Simulation summary

[RPBE//r2SCAN+rVV10] α-quartz SiO2(0001) with 9.7 geminal silanols per nm², etch step (*O)2SiF2 + HCl(g) + H2O(g) → (*O)SiClF2 + *OH + H2O(g) (HCl breaking the Si-O back bond, with H2O as the proton's relay), 1.44 nm² cell (remark: r2SCAN+rVV10 missed its lab check on barriers; a higher saddle may lie on the way; a lower adsorbed state, with the proton already passed, may exist; the saddle covers only a later part of the step): activation barrier (from the adsorbed state) = 2.22 eV